DFT results

Task: estimate the r2SCAN+D4 result for NbOI3 (C2).
Answer: crystal density 5.04 g/cm^3 and ΔE vs. competing phases -2 meV per atom